Calculated properties

| compound | symmetry | case | method | λ | electron mean free path at 300 K [nm] |
|---|---|---|---|---|---|
| TiAs | P6_3/mmc, No. 194 | +4.5% uniaxial strain along [11-20], other dimensions held | GGA-PBEsol | 0.191 | 6.408 |
| AlScYMg | F-43m, No. 216 | - | r²SCAN | 0.209 | 7.379 |